First-principles data

| Crystal | Space group | Functional | Remark | Result |
|---|---|---|---|---|
| GaCuNiCa2 | Imm2, no. 44 | r2SCAN | - | plasma frequency 4.37 eV; rms Fermi velocity 5.05 ×10⁵ m/s; resistivity times mean free path 14.5 ×10⁻¹⁶ Ω m²; lowest plasma frequency 2.38 eV; highest plasma frequency 6.56 eV; resistivity times mean free path along best axis 7.18 ×10⁻¹⁶ Ω m² |
| TiSc3Tl3Se8 | R-3m, no. 166 | r²SCAN+rVV10 | - | volume 26.4 Å³/atom |
| BiAsTeSe2 | R3m, no. 160 | r²SCAN+rVV10 shifted to the HSE06 gap | - | theoretical onset above band gap 0.37 eV; onset of direct absorption at 10 per μm 1.46 eV; direct absorption at 589 nm 67 per μm; efficiency of an ideal solar cell 0.5 μm thick by direct absorption 18.5 % |
| ZrPd6Sn | P4/mmm | r2SCAN | - | states at Fermi level with spin-orbit coupling 0.21 per eV per atom |
| Ru2HgKO8 | P-1, no. 2 | r2SCAN | - | nearest neighbours (Ru–O) 1.73 Å; nearest neighbours (Hg–O) 2.32 Å; nearest neighbours (K–O) 2.65 Å |
| Rh2Cu2Zn3 | R-3m | r2SCAN | metallic, and in good metals electrons carry most of the heat | bulk over shear modulus 3.58; longitudinal sound speed 4.85 km/s; transverse sound speed 2.19 km/s; mean sound speed 2.47 km/s; Debye temperature 313 K; minimum lattice thermal conductivity 0.93 W/(m K) |
| Ir4HfScSi2 | Amm2, no. 38 | r2SCAN | - | plasma frequency 3.41 eV; rms Fermi velocity 3.63 ×10⁵ m/s; resistivity times mean free path 16.6 ×10⁻¹⁶ Ω m²; lowest plasma frequency 2.56 eV; highest plasma frequency 4.33 eV; resistivity times mean free path along best axis 11.7 ×10⁻¹⁶ Ω m² |
| AgNiTi4 | P4/mmm, no. 123 | r2SCAN | - | states at the Fermi level 0.68 per eV per atom |